Computed values

r2SCAN+D3(BJ) predicts that CuAsSe (P$\bar{3}$m1) has a DOS near E$_F$ (about ±0.2 eV) of 0.277 states/eV per atom.

HSE06 predicts that RhPd$_5$ (P4/mmm) ((100) biaxial strain, ε = -2%) has a DOS near E$_F$ (about ±0.2 eV) of 1.029 states/eV per atom, a strain-induced change in total energy of 10.08 meV atom⁻¹ and an average of the two in-plane principal stresses (tension taken as positive) of -4.769 GPa.

N12 predicts that PbSnSSe (R3m) (pressure: 2 GPa) (remark: without LO-TO splitting) has a highest-frequency Γ mode without LO–TO splitting of 231 cm-1.

r²SCAN gives CoO (P4$_2$/mmc) (using the CrO cell parameters) (remark: doubtful: the cells may be in different spin or electronic states, so their differences needn't come from the stated change) a DOS near E$_F$ (about ±0.2 eV) of 0.438 states/eV per atom, a mean magnitude of the group velocity on the Fermi surface of 2.067 10⁵ m/s and a spin polarisation near the Fermi level of 15.89 %.